Computed values

WC (P-6m2), WC-type structure, under a constant hydrostatic tension of 2 GPa, in shear on (0001) along [1-100], other stresses relaxed, stress and strain counted from the hydrostatic state; DFT (r2SCAN); distance between the W-C neighbours that the load stretches most (at 0% shear strain): 2.203 Å; distance between the W-C neighbours that the load stretches most (at 1.4% shear strain): 2.218 Å; distance between the W-C neighbours that the load stretches most (at 3.5% shear strain): 2.244 Å; distance between the W-C neighbours that the load stretches most (at 7% shear strain): 2.291 Å; distance between the W-C neighbours that the load stretches most (at 10.5% shear strain): 2.352 Å; distance between the W-C neighbours that the load stretches most (at 12.2% shear strain): 2.392 Å